Relaxed structures from a DFT study of the aqueous equilibrium [Mo(H2O)6]³⁺ + C3H2O4²⁻ ⇌ [Mo(C3H2O4)(H2O)4]⁺ + 2 H2O; ligand, in any protonation state: malonate

They can include metastable forms and fragments. Learned potentials proposed many of the starting structures.

A dissolved species (3 C, 10 H, 1 Mo and 8 O atoms, charge +1, quartet), relaxed in B3LYP-D4 in a continuum of water:
22
pbc="F F F"
Mo 0.658 -0.018 -0.307
O -0.108 -0.936 1.354
C -1.304 -0.864 1.858
O -1.592 -1.395 2.934
C -2.378 -0.139 1.054
C -2.007 1.222 0.472
O -0.88 1.324 -0.171
O -2.784 2.173 0.579
H -2.613 -0.791 0.193
H -3.284 -0.041 1.66
O 2.309 -1.443 -0.426
O -0.487 -1.31 -1.601
O 1.861 1.289 0.916
O 1.551 0.942 -2.058
H 3.159 -1.13 -0.781
H 0.983 1.064 -2.839
H -1.388 -1.019 -1.827
H 1.381 1.967 1.425
H 2.479 0.868 1.54
H 2.517 -1.96 0.372
H -0.072 -1.595 -2.434
H 1.997 1.794 -1.913

A dissolved species (3 C, 12 H, 1 Mo and 9 O atoms, charge +1, quartet), relaxed in B3LYP-D4 in a continuum of water:
25
pbc="F F F"
Mo -0.702 0.915 -0.949
O 2 -2.071 3.378
C 1.449 -1.653 2.244
O 0.267 -1.825 1.99
C 2.455 -0.97 1.343
C 1.81 -0.522 0.047
O 1.021 0.487 0.154
O 2.017 -1.149 -1.011
H 3.282 -1.67 1.157
H 2.859 -0.104 1.89
O -1.505 -0.894 0.064
O -0.012 2.59 -1.812
O -1.389 2.15 0.706
O 0.077 -0.308 -2.54
O -2.591 1.187 -2.018
H 1.327 -2.51 3.934
H -0.912 -1.255 0.768
H -2.397 -0.855 0.443
H 0.494 2.445 -2.627
H -2.044 1.755 1.307
H -1.718 3.039 0.489
H -0.505 -1.016 -2.864
H 0.891 -0.75 -2.142
H -2.762 2.076 -2.374
H -3.411 0.907 -1.577

A dissolved species (3 C, 10 H, 1 Mo and 8 O atoms, charge +1, quartet), relaxed in B3LYP-D4 in a continuum of water:
22
pbc="F F F"
Mo -0.438 0.278 0.471
O -0.515 -1.401 -0.695
C 0.302 -1.798 -1.626
O 0.06 -2.784 -2.327
C 1.612 -1.037 -1.804
C 1.538 0.486 -1.833
O 0.827 1.082 -0.921
O 2.173 1.119 -2.68
H 2.242 -1.299 -0.935
H 2.12 -1.394 -2.706
O -1.887 -0.516 1.902
O -2.111 1.087 -0.634
O 1.229 -0.512 1.592
O -0.34 2.048 1.75
H 1.147 -0.532 2.561
H 0.242 2.77 1.454
H -1.893 1.676 -1.377
H -1.664 -0.473 2.848
H -2.803 1.54 -0.12
H 1.555 -1.39 1.326
H -1.178 2.467 2.013
H -2.217 -1.416 1.741

A dissolved species (3 C, 10 H, 1 Mo and 8 O atoms, charge +1, quartet), relaxed in B3LYP-D4 in a continuum of water:
22
pbc="F F F"
Mo 0.564 0.05 -0.334
O -0.103 -0.919 1.34
C -1.268 -0.86 1.915
O -1.487 -1.405 3
C -2.391 -0.134 1.183
C -2.07 1.243 0.612
O -0.968 1.382 -0.064
O -2.863 2.176 0.764
H -2.661 -0.77 0.32
H -3.266 -0.062 1.837
O 2.226 -1.349 -0.58
O -0.665 -1.187 -1.602
O 1.808 1.313 0.902
O 1.27 1.078 -2.127
H 2.56 -1.519 -1.478
H 0.943 1.981 -2.281
H -0.945 -2.044 -1.235
H 1.651 1.26 1.861
H 2.77 1.24 0.779
H 3.008 -1.214 -0.019
H -0.342 -1.364 -2.503
H 2.229 1.104 -2.291

A dissolved species with 12 outer waters (3 C, 34 H, 1 Mo and 20 O atoms, charge +1, quartet), relaxed in B3LYP-D4 in a continuum of water:
58
pbc="F F F"
Mo 0.271 -0.201 -0.353
O -0.254 -2.013 -1.2
C 0.224 -2.639 -2.216
O -0.254 -3.721 -2.599
C 1.444 -2.067 -2.932
C 1.5 -0.558 -3.126
O 1.244 0.204 -2.121
O 1.834 -0.085 -4.227
H 2.312 -2.329 -2.299
H 1.57 -2.571 -3.897
O -0.803 -0.682 1.486
O -1.504 0.658 -1.202
O 2.005 -1.03 0.636
O 0.909 1.689 0.434
H 2.003 -0.679 1.557
H 1.305 2.311 -0.236
H -1.38 1.458 -1.807
H -0.19 -0.49 2.249
H -2.149 0.922 -0.502
H 1.926 -2.03 0.744
H 0.214 2.217 0.918
H -0.992 -1.671 1.529
O -1.222 2.767 -2.739
H -0.36 2.719 -3.212
H -1.107 3.495 -2.09
O -0.583 4.623 -0.715
H -0.665 5.582 -0.834
H 0.361 4.405 -0.9
O -2.131 -4.483 -0.707
H -2.135 -5.451 -0.666
H -1.477 -4.255 -1.415
O -2.815 1.178 1.125
H -3.732 1.017 1.396
H -2.282 0.427 1.469
O -2.103 -4.474 3.812
H -1.418 -4.629 4.483
H -2.761 -3.92 4.263
O 1.579 -3.607 0.944
H 2.062 -4.018 1.676
H 0.63 -3.58 1.231
O 0.694 2.536 3.754
H 1.471 3.114 3.731
H 0.113 2.86 3.03
O -0.981 3.184 1.608
H -1.761 2.6 1.472
H -0.966 3.818 0.853
O 1.201 -0.069 3.152
H 1.35 -0.543 3.984
H 1.084 0.886 3.398
O 1.321 2.619 -3.904
H 1.565 1.676 -4.089
H 1.55 3.123 -4.699
O -1.08 -3.306 1.536
H -1.458 -3.723 2.346
H -1.511 -3.742 0.758
O 1.836 3.474 -1.35
H 2.735 3.817 -1.24
H 1.76 3.185 -2.294

A dissolved species with 12 outer waters (3 C, 34 H, 1 Mo and 20 O atoms, charge +1, quartet), relaxed in B3LYP-D4 in a continuum of water:
58
pbc="F F F"
Mo 0.572 0.199 0.215
O 0.816 -1.425 -1.027
C 1.82 -1.791 -1.74
O 1.777 -2.811 -2.451
C 3.101 -0.969 -1.666
C 2.934 0.544 -1.718
O 2.084 1.099 -0.918
O 3.632 1.21 -2.499
H 3.557 -1.204 -0.688
H 3.792 -1.29 -2.452
O -1.033 -0.813 1.212
O -0.875 0.977 -1.167
O 1.977 -0.626 1.602
O 0.392 1.94 1.481
H 1.783 -0.378 2.552
H 0.774 2.74 1.029
H -0.587 1.668 -1.838
H -1.193 -0.604 2.171
H -1.737 1.28 -0.768
H 1.991 -1.628 1.57
H -0.518 2.173 1.81
H -1.016 -1.803 1.103
O -1.399 0.079 3.704
H -2.053 -0.307 4.305
H -1.774 0.938 3.391
O -2.107 2.317 2.351
H -2.63 2.094 1.538
H -2.43 3.174 2.667
O -0.76 -3.757 -1.941
H 0.168 -3.514 -2.195
H -0.971 -4.578 -2.41
O -3.219 1.556 0.007
H -3.621 0.644 -0.035
H -3.837 2.146 -0.45
O 1.335 0.092 4.083
H 0.349 0.081 4.065
H 1.587 -0.543 4.77
O -0.223 2.757 -2.997
H 0.721 3.048 -3.091
H -0.732 3.574 -2.885
O -0.81 -3.446 0.768
H -0.852 -3.643 -0.203
H -1.401 -4.081 1.2
O 1.682 3.716 -0.064
H 1.083 4.187 -0.663
H 1.958 2.918 -0.567
O -4.072 -0.991 -0.236
H -3.418 -1.234 -0.943
H -3.781 -1.478 0.55
O 1.872 -3.272 1.411
H 2.07 -3.762 2.224
H 0.914 -3.432 1.234
O 2.384 3.501 -3.332
H 2.899 2.732 -2.98
H 2.619 4.242 -2.754
O -2.244 -1.381 -2.216
H -1.632 -0.66 -1.968
H -1.719 -2.209 -2.147
